DFT results

Task: estimate the DFT-r2SCAN result for monoclinic PtAsP (P2₁/c).
Answer: colour CIELAB (L*) 77, colour CIELAB (a*) -1, colour CIELAB (b*) 1 and colour CIELAB (C*) 2

Q: What does DFT-r2SCAN give for tetragonal Ta₂RhCu (P4mm)?
A: The colour CIELAB (L*) is 78, the colour CIELAB (a*) is -3, the colour CIELAB (b*) is -3 and the colour CIELAB (C*) is 5.

Task: estimate the DFT-r2SCAN result for orthorhombic Sr₂Pd₄Sn₃ (Cmce).
Answer: colour CIELAB (L*) 79, colour CIELAB (a*) 3, colour CIELAB (b*) 13 and colour CIELAB (C*) 13

Q: What does DFT-r2SCAN give for rhombohedral Ca₄ScHf₃As₈ (R-3m)?
A: The colour CIELAB (L*) is 71, the colour CIELAB (a*) is -4, the colour CIELAB (b*) is 13 and the colour CIELAB (C*) is 13.

Q: What does DFT-r2SCAN give for tetragonal Tl₂AgF₆ (P4₂/mnm)?
A: The colour CIELAB (L*) is 39, the colour CIELAB (a*) is -25, the colour CIELAB (b*) is 23 and the colour CIELAB (C*) is 34.

Q: What does DFT-r2SCAN give for Mg5IrPt4 (P4/mmm)?
A: The colour CIELAB (L*) is 86, the colour CIELAB (a*) is 0.00, the colour CIELAB (b*) is 6 and the colour CIELAB (C*) is 6.

Q: What does DFT-r2SCAN give for BaPt2Zn2 (I4/mmm)?
A: The colour CIELAB (L*) is 74, the colour CIELAB (a*) is 0.00, the colour CIELAB (b*) is 0.00 and the colour CIELAB (C*) is 0.00.

Q: What does DFT-r2SCAN give for Mg2In2Ga15 (R-3m)?
A: The colour CIELAB (L*) is 93, the colour CIELAB (a*) is 0.00, the colour CIELAB (b*) is 0.00 and the colour CIELAB (C*) is 0.00.

Q: What does DFT-r2SCAN give for tetragonal Ti₄Mn₃Cu (P4/mmm)?
A: The colour CIELAB (L*) is 78, the colour CIELAB (a*) is -1, the colour CIELAB (b*) is 1 and the colour CIELAB (C*) is 1.

Q: What does DFT-r2SCAN give for tetragonal Ca₂LaIn₉ (P4/mmm)?
A: The colour CIELAB (L*) is 92, the colour CIELAB (a*) is -1, the colour CIELAB (b*) is 2 and the colour CIELAB (C*) is 2.

Q: What does DFT-r2SCAN give for hexagonal Cu₂HfSn (P6₃/mmc)?
A: The colour CIELAB (L*) is 78, the colour CIELAB (a*) is 0.00, the colour CIELAB (b*) is -3 and the colour CIELAB (C*) is 3.

Task: estimate the DFT-r2SCAN result for HoWC2 (Pnma).
Answer: colour CIELAB (L*) 74, colour CIELAB (a*) 1, colour CIELAB (b*) 3 and colour CIELAB (C*) 4

Task: estimate the DFT-r2SCAN result for monoclinic Ca₂Mg₃Rh₂ (C2/m).
Answer: colour CIELAB (L*) 79, colour CIELAB (a*) 2, colour CIELAB (b*) 4 and colour CIELAB (C*) 5

Q: What does DFT-r2SCAN give for Nb2Ga (P42/mnm)?
A: The colour CIELAB (L*) is 80, the colour CIELAB (a*) is 2, the colour CIELAB (b*) is 3 and the colour CIELAB (C*) is 4.

Q: What does r²SCAN+rVV10 give for orthorhombic KCuZrTe₂S (Cmcm)?
A: The colour CIELAB (L*) is 68, the colour CIELAB (a*) is -3, the colour CIELAB (b*) is 9 and the colour CIELAB (C*) is 10.

Task: estimate the DFT-r2SCAN result for rhombohedral Mg₁₃Ir₃ (R-3c).
Answer: colour CIELAB (L*) 78, colour CIELAB (a*) -1, colour CIELAB (b*) 0.00 and colour CIELAB (C*) 1